{"formula": "LiCo2Si", "sg": "Fm-3m", "case": "at the lattice parameters of MnCo2Si", "xc": "PBEsol", "lowest optical phonon at the zone centre (negative if imaginary) [cm⁻¹]": 217.3}
{"formula": "In3AlS6", "sg": "Cm", "case": "under an applied pressure of 4 GPa", "xc": "PET-OMat-S+D3(BJ) (machine-learned potential)", "remark": "doubtful", "lowest optical phonon at the zone centre (negative if imaginary) [cm⁻¹]": 26.91}
{"formula": "SrLaAg2As2", "sg": "P-3m1", "xc": "r2SCAN", "lowest optical phonon at the zone centre (negative if imaginary) [cm⁻¹]": 73.41}
{"formula": "Zr3Sn", "sg": "Pm-3m", "xc": "HISS", "lowest optical phonon at the zone centre (negative if imaginary) [cm⁻¹]": 147.0}
{"formula": "HfIr3", "sg": "Pm-3m", "xc": "PET-OMat-S (machine-learned potential)", "lowest optical phonon at the zone centre (negative if imaginary) [cm⁻¹]": 123.5}
{"formula": "HfNbC", "sg": "R3m", "case": "at the lattice parameters of TiNbC", "xc": "PBEsol", "lowest optical phonon at the zone centre (negative if imaginary) [cm⁻¹]": 177.7}
{"formula": "VPd3Se4", "sg": "P-43m", "case": "at the lattice parameters of VNi3Se4", "xc": "PET-OMat-S (machine-learned potential)", "lowest optical phonon at the zone centre (negative if imaginary) [cm⁻¹]": 10.42}
{"formula": "Zn6Te5S", "sg": "Cm", "case": "-1% (001) biaxial strain", "xc": "PET-MAD-S 1.6+D3(BJ) (machine-learned potential)", "lowest optical phonon at the zone centre (negative if imaginary) [cm⁻¹]": 43.12}
{"formula": "SrSiF", "sg": "R-3m", "xc": "SOGGA11", "remark": "doubtful: it relaxed to a cell whose proportions differ from the given one's by over 8%", "lowest optical phonon at the zone centre (negative if imaginary) [cm⁻¹]": 65.13, "mean electronic relative permittivity": 7.642, "long-wavelength refractive index (mean over directions)": 2.764}
{"formula": "CuGa2AsS2", "sg": "I-4m2", "xc": "PET-OMAD-S (machine-learned potential)", "lowest optical phonon at the zone centre (negative if imaginary) [cm⁻¹]": 67.68}
{"formula": "Mg4SnGeO8", "sg": "P3m1", "xc": "r2SCAN+D3(BJ)-ATM", "lowest optical phonon at the zone centre (negative if imaginary) [cm⁻¹]": 88.47, "mean electronic relative permittivity": 3.172, "long-wavelength refractive index (mean over directions)": 1.781, "birefringence (extraordinary less ordinary index)": 0.080}
{"formula": "TaPt2SSe5", "sg": "P3m1", "case": "+1.6% (0001) biaxial strain", "xc": "rVV10", "lowest optical phonon at the zone centre (negative if imaginary) [cm⁻¹]": 22.08}
{"formula": "GaAl2B2N5", "sg": "Imm2", "xc": "PET-OMAD-S (machine-learned potential)", "lowest optical phonon at the zone centre (negative if imaginary) [cm⁻¹]": 150.8, "mean lattice thermal conductivity at 300 K [W/(m K)]": 73.45, "mean lattice thermal conductivity at 300 K with a single isotope of each element [W/(m K)]": 76.72}
{"formula": "Sc3MgGa2", "sg": "P4/mmm", "case": "on the lattice of Sc3ZnGa2", "xc": "HSE06", "lowest optical phonon at the zone centre (negative if imaginary) [cm⁻¹]": 115.4}
{"formula": "LaNi4Sn", "sg": "Cmmm", "xc": "r2SCAN", "lowest optical phonon at the zone centre (negative if imaginary) [cm⁻¹]": 86.85}
{"formula": "V3TiC4", "sg": "Cmmm", "xc": "HSE06", "lowest optical phonon at the zone centre (negative if imaginary) [cm⁻¹]": 143.6}